First-principles data

With DFT (r2SCAN), we obtain for a (001)-oriented surface of monoclinic LaCsP4O12 (No. 4) (terminated by O (out of PO), with P (out of PO) and O beneath) an outer atoms move out from slab middle (O) of -0.03 Å.
Calculations on a (021)-oriented surface of orthorhombic Al5GaCo6 (No. 65) (terminated by a half layer of Ga, with Co beneath) with DFT (r2SCAN) yield an outer atoms move out from slab middle (Ga) of -0.06 Å.